{"formula": "ZrO₂ (zirconium dioxide)", "sg": "#137", "xc": "LDA", "remark": "doubtful: it includes the strain energy of another functional's geometry", "ΔE vs. fluorite phase [meV per atom]": -9.60}